Simulation summary

Task: estimate the r²SCAN result for KBiTi$_2$O$_6$ (R3).
Answer: high-frequency dielectric constant ε$_∞$ (r2SCAN) 5.78

Task: estimate the r²SCAN result for aluminum orthoborate (AlBO$_3$) (Cc).
Answer: high-frequency dielectric constant ε$_∞$ (r2SCAN) 2.64

Task: estimate the r²SCAN result for Ge$_3$SiS$_8$ (C2).
Answer: high-frequency dielectric constant ε$_∞$ (r2SCAN) 4.92

Q: What does r²SCAN give for Li$_2$BeNb$_4$O$_8$ (R$\bar{3}$m)?
A: The high-frequency dielectric constant ε$_∞$ (r2SCAN) is 8.43.

Q: What does r²SCAN give for rhombohedral perovskite BiAlO$_3$?
A: The high-frequency dielectric constant ε$_∞$ (r2SCAN) is 5.47.

Task: estimate the r²SCAN result for LiHgPS$_4$ (I$\bar{4}$).
Answer: high-frequency dielectric constant ε$_∞$ (r2SCAN) 5.82

Q: What does r²SCAN give for CuBe$_2$BS$_4$ (Pnma)?
A: The high-frequency dielectric constant ε$_∞$ (r2SCAN) is 6.08.

Task: estimate the r²SCAN result for SrSnV2WO11 (Cc).
Answer: high-frequency dielectric constant ε$_∞$ (r2SCAN) 3.86

Q: What does r²SCAN give for LiAl$_3$P$_2$S$_2$ (P$\bar{4}$m2)?
A: The high-frequency dielectric constant ε$_∞$ (r2SCAN) is 5.40.

Q: What does r²SCAN give for LiBiGeS$_4$ (P4/nnc)?
A: The high-frequency dielectric constant ε$_∞$ (r2SCAN) is 7.06.

Q: What does r²SCAN give for LiCa$_7$Y$_2$BiS$_4$F$_{16}$ (I4mm)?
A: The high-frequency dielectric constant ε$_∞$ (r2SCAN) is 4.80.

Q: What does r²SCAN give for BaBe2As2 (P-3m1)?
A: The high-frequency dielectric constant ε$_∞$ (r2SCAN) is 10.52.

Q: What does r²SCAN give for selenium dioxide (SeO$_2$) (P4$_2$/mbc)?
A: The high-frequency dielectric constant ε$_∞$ (r2SCAN) is 3.92.

Q: What does r²SCAN give for cubic lutetium oxide?
A: The high-frequency dielectric constant ε$_∞$ (r2SCAN) is 3.87.
In experiments on it, the electronic permittivity is 4.

Task: estimate the r²SCAN result for gallium monoxide (GaO) (P6$_3$/mmc).
Answer: high-frequency dielectric constant ε$_∞$ (r2SCAN) 4.83

Q: What does r²SCAN give for MgBe$_3$GeN$_4$ (P3m1)?
A: The high-frequency dielectric constant ε$_∞$ (r2SCAN) is 4.94.